[HSE06-D3(BJ)//r2SCAN+rVV10] unmodified (001) face of monoclinic-phase HfO2, etch step *Hf + *OH + HBr(g) → *Hf-Br + H2O(g) (HBr turning OH into H2O; once the site has reacted with 1 HBr), 1.06 nm² cell (remark: not checked against measurements; a higher saddle may lie on the way; a lower path may exist; the reference surface relaxed to a lower form; the saddle covers only a later part of the step; the surface is metastable, as it has a lower form): intrinsic barrier from the adsorbed state = 0.39 eV, energy of the TS referenced to the separated reactants = -0.30 eV, largest cumulative energy rise from any state to a later one on the reaction and desorption pathway = 0.39 eV
[HSE06-D3(BJ)//r2SCAN+rVV10] OH-terminated α-cristobalite SiO2(101), 4.9 single SiOH/nm², reaction O-Ru(C5H5)* + H2O → O-Ru(OH)* + CpH (co-reactant's ligand exchange; following O-H* + RuCp2 → O-Ru(C5H5)* + CpH; the grafted Ru is bonded to one O and one OH of the surface), 1.63 nm² cell (remark: r2SCAN+rVV10 missed its lab check on barriers; a lower path may exist; a spin crossing wasn't calculated): forward reaction barrier from the adsorbed state = 1.65 eV, apparent barrier referenced to separated reactants = 0.70 eV, Ea,rev (from an intermediate) = 0.49 eV, max(Ej − Ei) over all states i and later states j of the reaction path, including the desorbed state = 3.29 eV
[RPBE//r2SCAN+rVV10] clean Si(001)-2×1 with rebonded SB steps, reaction PH3(g) → PH2* + H* (dissociative adsorption) at two neighbouring rebonded atoms at a step's foot (bare Si and bare Si), 4.73 nm² cell (remark: r2SCAN+rVV10 missed its lab check on barriers; other bonds change too; the steps were kept buckled, though a level form with spins is lower in some methods): forward reaction barrier from the adsorbed state = 0.23 eV, apparent barrier referenced to separated reactants = -0.56 eV
[rev-vdW-DF2//r2SCAN+rVV10] Ge(001)-(2×1), bare except at the reaction site, reaction GeH2* → Ge* + H2(g) (elimination from an adsorbed fragment; the group's H leaves with one of its own H atoms) bridging neighbouring atoms of two dimers in one row (Ge and Ge), 2.56 nm² cell (remark: not checked against measurements; a higher saddle may lie on the way; other bonds change too; the surface rearranged as it relaxed): activation energy = 1.19 eV, reverse activation energy from the adsorbed products = 0.32 eV
[r2SCAN+rVV10] H-passivated 4H-SiC(000-1) surface with bilayer steps, reaction NH2(g) + H* → NH3(g) (abstraction by a radical) at a surface Si atom at a step's edge, 2.62 nm² cell (remark: this method missed its lab check on barriers; no saddle was found): Ea from the start of the path = 0.00 eV, max(Ej − Ei) over all states i and later states j of the reaction path, including the desorbed state = 0.24 eV
[rev-vdW-DF2//r2SCAN+rVV10] Cu (111), bare, reaction C4H4N* + H2O → pyrrole + OH* at a full inhibitor layer of pyrrole (bound by pyrrole → C4H4N* + ½ H2; 4.0 per nm²), 1.48 nm² cell (remark: r2SCAN+rVV10 missed its lab check on layers' densities and losses; includes a rearrangement of the surface): transition-state energy relative to the adsorbed state = 0.22 eV
[rev-vdW-DF2//r2SCAN+rVV10] (0001) face of beta-Si3N4 carrying 6.0 NH2 and 6.0 NH groups per square nanometer, etch step (*N)2SiF2 + HF(g) + iPrOH(g) → (*N)SiF3 + *NH + CH3(CH(CH3)(OH))(g) (HF breaking the Si-N back bond, with iPrOH as the proton's relay; once the site has reacted with 1 HF; the site also has a dative bond to *NH2), 1.50 nm² cell (remark: r2SCAN+rVV10 missed its lab check on barriers; a lower adsorbed state, with the proton already passed, may exist; a lower path may exist): ΔE‡ relative to the adsorbed reactants = 1.32 eV
[r2SCAN+rVV10] clean TiN(100), reaction RuO4 → RuO4* (between the inhibitors) at a full inhibitor layer of benzotriazole (bound by benzotriazole → C6H4N3* + ½ H2; 5.0 per nm²), less one molecule per cell,, 1.78 nm² cell (remark: not checked against measurements; the adsorbed precursor is ionized, so this holds only at about one per cell; the top may be a constrained point on the way into the layer): transition-state energy relative to the adsorbed state = 0.84 eV
[RPBE//r2SCAN+rVV10] bare Ru(0001), reaction Ru(acac)2(CO)2 → Ru(acac)2(CO)* + CO* (Ru(acac)2(CO)2 = bis(acetylacetonato)dicarbonylruthenium), 1.57 nm² cell (remark: r2SCAN+rVV10 missed its lab check on barriers; the adsorbed molecule has a nearly broken bond): transition-state energy relative to the adsorbed state = 0.42 eV
[r2SCAN+rVV10] Mo(110) with its terrace covered by 0.9 F per nm², etch step *MoF4 + *F → MoF5(g) (the Mo is an adatom, and takes F from the terrace), 1.12 nm² cell (remark: not checked against measurements): activation energy = 1.02 eV, reverse activation energy from the adsorbed products = 0.05 eV
[rev-vdW-DF2//r2SCAN+rVV10] Si0.5Ge0.5(100)-(2×1), with one F on each dimer atom, etch step (*Si)2(*SiF)GeF + HF(g) → (*Si)2GeF2 + *SiHF (HF breaking the Ge-Si dimer bond), at a site where one Ge atom starts bonded to F at 1.74, Si at 2.40, Si at 2.41, Si at 2.46 Å, 1.22 nm² cell (remark: r2SCAN+rVV10 missed its lab check on barriers; one random arrangement of the alloy): intrinsic barrier from the adsorbed state = 1.40 eV, energy of the TS referenced to the separated reactants = 1.05 eV, reverse reaction barrier = 1.73 eV
[r2SCAN+rVV10] H-covered InP(001)-2×2, reaction Zn(C2H5)2(g) + H* → ZnC2H5* + C2H6(g) (exchange with a surface group; the molecule's C atom bonds to the surface group's H atom, and the rest of the molecule stays on the surface) at a surface P atom, one H on each dimer, 1.39 nm² cell (remark: not checked against measurements): forward reaction barrier from the adsorbed state = 0.97 eV, apparent barrier referenced to separated reactants = 0.18 eV, reverse activation energy from the adsorbed products = 1.83 eV, max(Ej − Ei) over all states i and later states j of the reaction path, including the desorbed state = 0.97 eV